Computed values

rev-vdW-DF2//r2SCAN+rVV10 gives butyl(dimethylamino)dimethylsilane adsorbed on clean Ru(0001) surface (1.01 nm² supercell) (remark: this method missed its lab check on desorption; crowded by its periodic images) a molecular adsorption energy (negative if bound) of -1.41 eV. r2SCAN predicts that an O atom (bonded to 2 In and 2 Ga; to 1 In and 2 Ga without the defect; 3.13 Å from the defect) at an O vacancy holding one H (charge +1; as H on metal; the missing O was bonded to 2 In, 1 Ga and 1 Zn; nearest metals In at 2.1 Å, Zn at 2.2 Å, Ga at 2.2 Å, In at 2.8 Å and Ga at 3.3 Å) in a-InGaZnO4 obtained at a quenching rate of 3 K ps⁻¹ (remark: not checked against measurements; a learned potential made the glass; includes a lasting rearrangement of the glass; without the cell's charged background, about 0.2 eV higher per unit of positive charge; with the core hole its sign may differ) has an initial-state O 1s binding-energy shift (relative to its element's mean in the defect-free film) of 0.48 eV and an initial-state O 1s binding-energy shift (relative to the same atom without the defect) of 0.27 eV. r2SCAN with spin–orbit coupling predicts that KNb4O6 [No. 123] (r2SCAN lattice parameters and atomic positions) has a mean Fermi velocity of 4.87 ×10⁵ m/s. scalar-relativistic ωB97M-V predicts that an isolated pair of neutral Cl and Sn atoms (lowest electronic state found, head-on collision, by centre-of-mass energy) (remark: not checked against measurements) has a distance of closest approach (at 1 eV) of 1.796 Å, a distance of closest approach (at 3 eV) of 1.728 Å, a distance of closest approach (at 10 eV) of 1.581 Å, a distance of closest approach (at 30 eV) of 1.370 Å, a distance of closest approach (at 100 eV) of 1.077 Å and a distance of closest approach (at 300 eV) of 0.819 Å. DD-PBE0 on HSE06 geometries gives fluorine in an interstitial position next to hydrogen in an interstitial position (F_i–H_i) in m-ZrO2 (charge -1, spin 1/2, about C1 symmetry, nucleus: Zr with 7 O at 2.06 to 2.23 Å, 3.42 Å from the atom with the most spin) (remark: hardly checked against measurements for such a metal; this charge is never the stable one; much of the isotropic part may be the PAW potential's error; the isotropic part is numerically unsure by about 3 MHz; the orbital term is left out, and may be large; the isotropic part lacks core polarization) an isotropic ⁹¹Zr hyperfine coupling a of -4.27 MHz. scalar-relativistic r2SCAN predicts that the Zn–W pair (neutral atoms, isolated) (lowest electronic state found, positive when W carries the partial positive charge) has a dipole moment (0.8 Å apart) of 3.43 D, a dipole moment (0.9 Å apart) of 3.46 D, a dipole moment (1 Å apart) of 4.24 D, a dipole moment (1.1 Å apart) of 4.29 D, a dipole moment (1.2 Å apart) of 3.85 D and a dipole moment (1.3 Å apart) of 2.62 D. PBE0-D3(BJ) gives gaseous Mo(NtBu)2Cl2 a dipole moment of 4.66 D, a HOMO energy of -7.25 eV, a theoretical HOMO-LUMO gap of 5.03 eV, a zero-point energy of 673.1 kJ/mol, a standard entropy at 298 K of 565 J/(mol K) and a harmonic wavenumber of the strongest infrared band of 1268 cm-1. r2SCAN+rVV10 predicts that HfCp(NMe2)3 adsorbed on Ge(100)-(2×1), with one Cl on each dimer atom (molecular adsorption, coverage 0.78 nm⁻²) (remark: the gap nearly closes, so it's sensitive to the cell and method; at best metastable, as a reacted form is lower in r2SCAN+rVV10) has a deformation energy of the surface of 0.02 eV, a deformation energy of the adsorbate of 0.04 eV, an interaction energy of the deformed adsorbate and surface of -0.68 eV and a nonlocal dispersion term of the adsorption energy of -0.47 eV. DD-PBE0 on r2SCAN geometries predicts that an extra La atom in amorphous silicon oxycarbide with 9% C and no H (mean over cells' lowest sites) (remark: not checked against measurements; the glass is a bond-switching model) has a transition level above valence band (+1/0) of 5.78 eV. r2SCAN predicts that Si substituting for Cu at the coincidence interface of Al-terminated θ-CuAl2(001) with TiN(001) (one solute atom per 0.72 nm², matched at 1:4 surface cells, rotated by 0°, TiN strained by 0.3% and 0.3%) (remark: not checked against measurements; an idealized interface, with no sites tried inside the TiN) has a segregation energy from a substitutional site in bulk CuAl2 (negative if bound) (most stable site) of 0.40 eV. ωB97M-V//r2SCAN+rVV10 gives atomic Cl adsorbed on bare anatase TiO2(101) (coverage 0.86 per nm²) (remark: not checked against measurements) an adsorption energy (negative if bound) of -0.35 eV and an adsorption energy (against half a free Cl2 molecule) of 0.90 eV. r2SCAN+rVV10 predicts that AsH3(ads) on β-Si3N4(0001), surface termination 6.0 OH/nm² + 6.0 NH/nm² (molecular adsorption, coverage 0.67 nm⁻²) (remark: not checked against measurements; the surface is metastable, as it has a lower form) has an adsorption energy (negative if bound) of -0.30 eV. r2SCAN + Boltzmann transport gives SrCu2Si2 [No. 139] (remark: this method missed its lab check) a phonon-limited resistivity at 373 K (along a) of 15.1 μΩ cm, a phonon-limited resistivity at 373 K (along c) of 10.0 μΩ cm and a phonon-limited resistivity at 373 K (averaged over directions) of 12.9 μΩ cm. HSE06 on r2SCAN geometries gives an O atom (neighbours Ga at 1.86 Å (which has 4 O), Zn at 2.01 Å (3 O), Zn at 2.05 Å (4 O), Zn at 2.15 Å (4 O); 2.57 Å from the defect) at an O vacancy holding one H (charge -1; as H on metal; the missing O was bonded to 1 Ga and 3 Zn; nearest metals Zn at 1.5 Å, Zn at 1.6 Å, Zn at 1.8 Å, Zn at 2.0 Å and Zn at 3.3 Å) in amorphous Ga-Zn-O with Ga:Zn = 1:2 (remark: such values missed their lab check; a learned potential made the glass; metals trap two of the electrons, and in HSE06 such forms are almost never as stable as charge +1) a quadrupole coupling C_Q of ¹⁷O of -2.65 MHz and a field-gradient asymmetry η of 0.23. r2SCAN+rVV10 predicts that one N2 molecule in non-crystalline Al2O3 (static structure, most stable location in one simulation box, center-to-nearest-atom distance in undisturbed glass: 1.64 Å, shortest contact: N···Al 2.45 Å) (remark: a learned potential made the glass; bonds of the glass change; for the intact gas, which may also react with the glass) has a Bader charge of the molecule of -0.12 e, a bond length in the molecule of 1.113 Å, a largest displacement of an atom of the glass of 1.46 Å, a strain energy of the glass of 0.36 eV and a strain energy that stays once the gas is removed of 0.27 eV. rev-vdW-DF2 gives N(CH3)2 adsorbed on Si-terminated tetragonal MoSi2(112) (remark: this method missed its lab check) a formation energy (against CH4(g), NH3(g) and H2(g)) of 0.63 eV. r2SCAN-D4//ωB97X-D3(BJ) predicts that the gas-phase dissociative electron attachment e⁻ + Si(NH2)(OMe) → Si(NH2) + OCH3⁻ (remark: not checked against measurements) has a thermochemical threshold energy at 0 K of 2.94 eV. RPBE//r2SCAN+rVV10 gives the reaction Sn(acac)3* + Hacac(g) → Sn(acac)4* + H* (on O) at a top Sn atom (originally bonded to 5 O) on clean (110) facet of rutile-structured SnO2 (1.29 nm² surface cell) (remark: not checked against measurements; a state may be metastable; crowded by its periodic images; sensitive to the slab's thickness) a reaction energy of the ligand's uptake of -0.22 eV. DD-PBE0 predicts that interstitial oxygen in amorphous In2O3 (at a site where it rests at charge 0 as a peroxide ion, with O bonded to In at 2.20 Å, In at 2.49 Å, In at 2.58 Å, In at 2.65 Å, and O bonded to In at 2.21 Å, In at 2.27 Å, In at 2.31 Å, Fermi level at the conduction band minimum, against ½O2) (remark: a learned potential made the glass; not checked against measurements, and a related check on crystals missed; one site in one model) has a formation energy (charge 0) of 0.88 eV and a formation energy (charge -2) of 0.25 eV. HSE06 predicts that one F atom replacing one O atom in amorphous In-Ga-Zn oxide (In:Ga:Zn atomic ratio 1:1:4) (at an O site with original bond lengths of 1.85 and 1.85 Å (Ga–O) and 1.92 Å (Zn–O), EF at the CBM, relative to ½F2 and ½O2) (remark: a learned potential made the glass; not checked against measurements; one site in one model) has a formation energy (charge +1) of -0.31 eV. optB88-vdW//r2SCAN+rVV10 gives the reaction [C4H9S]* + Si2Cl6 → Cl* + [C4H9S]Si(SiCl3)Cl2 at a full inhibitor layer of butanethiol (bound by BuSH → C4H9S* + ½ H2; 6.1 per nm²), less one molecule per cell, on bare Cu(111) (1.48 nm² cell) (remark: not checked against measurements) a transition-state energy (relative to the separated reactants) of 1.35 eV, an activation barrier (from the adsorbed state) of 2.16 eV, a reaction energy (from the separated reactants to the adsorbed products) of -0.25 eV and a reaction energy (from the separated reactants to the separated products) of 0.55 eV. r2SCAN predicts that an In atom (bonded to 6 O; 3.21 Å from the defect) at an O vacancy (charge 0; the missing O was bonded to 1 In and 2 Ga; nearest metals Ga at 1.6 Å, Ga at 1.9 Å, In at 2.0 Å, Ga at 3.2 Å and In at 3.2 Å) in amorphous In-Ga-O with In:Ga = 3:1 (remark: not checked against measurements; a learned potential made the glass; with the core hole its sign may differ) has an initial-state In 1s binding-energy shift (relative to its element's mean in the defect-free film) of 0.21 eV and an initial-state In 1s binding-energy shift (relative to the same atom without the defect) of -0.05 eV. r2SCAN+rVV10 gives a 4-layer stack of WSe2 in AbA BcB CaC BcB stacking (sites lettered from the bottom, anions in capitals) (remark: not checked against measurements) an interlayer binding energy (per interface) of 21.82 meV/Å². r2SCAN predicts that an O atom (bonded to 1 In, 1 Ga and 1 Zn; 3.51 Å from the defect) at interstitial H (charge +1; as a hydroxyl; nearest metals Ga at 2.4 Å, Ga at 2.7 Å, In at 2.8 Å, Ga at 3.1 Å and Ga at 3.4 Å) in a-In–Ga–Zn–O with cation ratio In:Ga:Zn = 3:2:1 (remark: not checked against measurements; a learned potential made the glass; without the cell's charged background, about 0.2 eV higher per unit of positive charge; with the core hole its sign may differ) has an initial-state O 1s binding-energy shift (relative to its element's mean in the defect-free film) of -0.63 eV and an initial-state O 1s binding-energy shift (relative to the same atom without the defect) of 0.02 eV. ωB97M-V/C-PCM//B3LYP-D4 gives HBr attack on a Ga(OH)2(H2O)-AsH2 cluster representing GaAs with Ga–As bond rupture in aqueous medium (1 M pre-complexed etchant, +3 explicit H2O, new metal-ligand bond forms first) (remark: this method missed its lab check; the metal has fewer neighbors than in many solids, so may react far more easily than its film; the metal may hold too few waters; ωB97M-V's barriers on metals are below measured ones) a Gibbs energy barrier at 25 °C (largest rise from the reactants or any minimum reached first) of 90.7 kJ/mol and a log10 of the Eyring rate per bond in s⁻¹ (25 °C, 1 mol/L of preassociated etchant) of -3.1. RPBE gives an arsenic-on-silicon substitution (AsSi) in fluorite-type CoSi2 (remark: not checked against measurements) a relaxation volume of 3.3 Å³, a slope of the formation energy with tensile biaxial strain in the (001) plane of -26 meV/% and a slope of the formation energy with tensile strain under uniaxial stress along [100] of -8 meV/%. PBE0-D3(BJ) on r2SCAN+rVV10 geometries predicts that the reaction P=O + HF → P(F)-OH of one molecule with one P=O bond in amorphous Si28B6P4O75 (BPSG, 3 B : 2 P : 14 Si) (representative site with d(P=O) = 1.45 Å, nearest-neighbour O at 1.45, 1.54, 1.57 and 1.60 Å from the attacked P, =O atom bound to 1 P) (remark: barely checked against measurements; the glass is a bond-switching model; other bonds change too; probably about 0.2 eV too low, to judge by coupled cluster on molecules; the highest of 2 saddles) has a transition-state energy (relative to the free gas and the empty glass) of 0.46 eV and an activation barrier (from the molecule's lowest state beside the bond) of 0.61 eV. optB88-vdW//r2SCAN+rVV10 gives Mo(CO)6 adsorbed on a full inhibitor layer of HCOOH (bound by HCOOH + OH* → CHO2* + H2O; 4.1 per nm²), less one molecule per cell, on amorphous SiO2 with 4.1 OH per nm² (1.45 nm² cell) (remark: not checked against measurements; one patch of a glass that a learned potential made; the slab has a lower form) a molecular adsorption energy (negative if bound) of -1.04 eV. RPBE//r2SCAN+rVV10 gives the removal of one surface atom as AlF3(g) on originally bare AlN(10-10) in which 2.2 N per nm² were replaced by 3 F apiece (0.93 nm² surface cell) (remark: not checked against measurements; an upper bound) a removal energy (at the easiest site found, with any ligands taken from the surface) of 6.21 eV. r2SCAN-D4//PBE0-D3(BJ) predicts that gaseous NiCl2(CO) (remark: a ground state's spin is unsure) has an energy of the broken-symmetry singlet relative to the triplet of 12.9 kJ/mol. PW6B95-D3(BJ)//ωB97X-D3(BJ) predicts that the gas-phase reaction Al(CH3CH(CH3)O)(CH3)2 + SiH3NHSiH3 → Al(N(SiH3)2)(CH3)2 + CH3CH(CH3)OH (second reactant: a molecular model of an imide bridge; surface modeled: silicon nitride) (remark: not checked against measurements; the saddle lies below the separated products) has an activation enthalpy at 298 K (from separated reactants, singlet path) of -29.9 kJ/mol. ωB97M(2)//PBE0-D3(BJ) gives the gas-phase reaction GaH2(NHMe) → GaH2 + NHMe (remark: not checked against measurements) a bond dissociation enthalpy at 298 K of 370.9 kJ/mol.